Simulation summary

hydroxylated rutile SnO2(110), with 4.7 terminal OH and 4.7 bridging OH per nm², surface O atom (bonded to Sn, and to Hf of the adsorbate; level with the adsorbate-free surface's top heavy atom) beside the adsorbed product of the step O-H* + HfCl4 → O-HfCl3* + HCl, surface concentration Γ = 0.78 nm⁻² by r2SCAN+rVV10 (remark: the product may have lower forms) → oxygen–tin bond length 1.98 Å, r(O_surf–Hf_ads) 1.89 Å